{"compound": "methylated a-SiO₂ slab modeling SiOCH, bearing 2.8 Si-CH₃ groups and 1.4 OH groups per nm²", "system": "reaction O-H* + SiPh(OMe)3 → O-SiPh(OMe)2* + MeOH (SiPh(OMe)3 = trimethoxy(phenyl)silane), 1.45 nm² cell, gas at 10 Pa", "method": "transition-state theory on ωB97M-V//r²SCAN+rVV10", "remark": "r2SCAN+rVV10 missed its lab check on sticking probabilities; one patch of a glass that a learned potential made; the slab may have a lower form", "log10 of the net rate per site in s⁻¹ at 150 °C, ignoring competing reactions": -6.4, "log10 of the net rate per site in s⁻¹ at 250 °C, ignoring competing reactions": -6.1, "log10 of the net rate per site in s⁻¹ at 350 °C, ignoring competing reactions": -5.8, "log10 of the net rate per site in s⁻¹ at 450 °C, ignoring competing reactions": -5.5}